DFT results

r2SCAN+rVV10 predicts that Nb4InBi (I4mm) has a theoretical band gap of 0.00 eV. DFT-r2SCAN predicts that stannite Cu2ZnSiS4 (I-42m) has a theoretical band gap of 1.65 eV. Measurements on Cu2ZnSiS4 (wurtz-stannite, Pmn21) find a band gap of 2.97 eV (300 K, indirect). HSE06+D3 predicts that DyGeSe3 (R-3) (remark: 4f levels left out) has a theoretical band gap of 1.85 eV. DFT-r2SCAN predicts that Y8ON7 (Fm-3m) has a theoretical band gap of 0.00 eV. DFT-HSE06 gives pyrochlore Mn2In2O7 a theoretical band gap of 2.64 eV. DFT-r2SCAN gives TiTaNbMo2Tc2 (Pnma) a theoretical band gap of 0.00 eV. r2SCAN+rVV10 predicts that Cs7Ca2H11 (I4/mmm) has a theoretical band gap of 2.90 eV. DFT-r2SCAN predicts that Y6O6(CN2)2Te (P-3m1) has a theoretical band gap of 0.96 eV. DFT-HSE06 gives Na12Nb4O15(O2) (Cm) a theoretical band gap of 5.01 eV. DFT-HSE06 predicts that Sc3BO6 (Pnma) has a theoretical band gap of 6.15 eV. DFT-r2SCAN predicts that Bi10Ge4O23 (P1) has a theoretical band gap of 2.39 eV. r2SCAN+rVV10 gives SnV2I6 (R3m) a theoretical band gap of 1.71 eV.